Simulation summary

A surface Hf atom (bonded to 6 O, and to O of the adsorbate; 3.3 Å below the adsorbate-free surface's top heavy atom) beside intact adsorbed Si(OEt)4 on amorphous HfO2 with 6.7 OH per nm² (coverage 0.84 per nm²) was studied in HSE06 ΔSCF on r2SCAN+rVV10 geometries (remark: its lab check passed, but had no case like this; one small patch, and a learned potential made the glass; its calibration, in a metal, may not carry over; a bond of the surface opens; less sure for a transition metal in a compound), where its core-level Hf 4f7/2 binding energy (from the vacuum level of the adsorbate-free surface, calibrated to one measured line) equals 21.00 eV. Within r2SCAN+rVV10, V (single atom) / free-standing pristine 1L 1T-HfS2 (at the transition state for passing through) (remark: the saddle is unconfirmed; an electronic state is unsure) is found to have a deformation energy of the sheet of 3.79 eV. the ReO3⁺ + Br + 2e⁻ channel in electron ionization of gaseous ReO3Br was studied in ωB97M-V//ωB97X-D3(BJ) (remark: not checked against measurements), where its thermochemical threshold energy at 0 K equals 14.15 eV. Within r2SCAN + Boltzmann transport, CaZn2Al2 [I4/mmm] (remark: this method missed its lab check) is found to have a phonon-limited resistivity at 673 K (along a) of 18.8 μΩ cm, a phonon-limited resistivity at 673 K (along c) of 25.7 μΩ cm and a phonon-limited resistivity at 673 K (averaged over directions) of 20.7 μΩ cm. Within ωB97M-V//r2SCAN+rVV10, the ligand transfer F* + HCl → Cl* + HF, which hands Cl to a top Zn atom (originally bonded to 4 F and 1 O) on fluorinated hexagonal wurtzite (P6_3mc) ZnO(10-10) with 11.9 F/nm² (1.34 nm² cell) (remark: not checked against measurements; the surface is metastable, as it has a lower form) is found to have an adsorption energy before reaction (negative if bound) of -0.36 eV, a reaction energy (from the separated reactants to the separated products) of -0.53 eV and a reaction energy (from the separated reactants to the adsorbed products, before desorption) of -0.45 eV. a regular O atom near the interface of amorphous HfO2 on amorphous InGaZn4O7 (1.0 Å into the amorphous HfO2 from interface 1, total charge +1, reaction: O-H → H on another O, sought towards the channel's middle) was studied in HSE06 (remark: one path at one site in one model; not checked against measurements), where its forward barrier equals 0.26 eV, its reverse barrier equals 0.34 eV and its reaction energy (final less initial state) equals -0.08 eV. Within r2SCAN on r2SCAN+rVV10 geometries, a surface O atom (bonded to 2 Al, and to Hf of the adsorbate; level with the adsorbate-free surface's top heavy atom; one of 3 alike) beside the adsorbed product of the step O-H* + (O)2Hf(NEtMe)2* → (O)3Hf(NEtMe)* + HNEtMe (earlier: Hf(NEtMe)4 binds at O-H and loses NEtMe as HNEtMe, then the grafted group loses NEtMe as HNEtMe to another O-H) on hydroxylated (0001) surface of α-Al2O3 with a bridging OH density of 15.3 nm⁻² (coverage 0.73 per nm²) (remark: the product may have lower forms) is found to have a Bader charge of O (ground state) of -1.46 e, a Bader charge of O (with the core hole, counting its charge) of -0.85 e and a range of the initial-state O 1s shifts over the like atoms (highest less lowest) of 0.23 eV. Within HSE06 on r2SCAN+rVV10 geometries, a free-standing (010) slab of monoclinic (P21/c) ZrO2 with 4 cation layers (bare) (remark: not checked against measurements; the film left that phase as it relaxed, and what it became depends on the search; the k-mesh can miss a band edge) is found to have an ionisation energy (mean of both faces) of 9.07 eV, an electron affinity (mean of both faces) of 3.70 eV and a calculated band gap (counting any surface states) of 5.4 eV.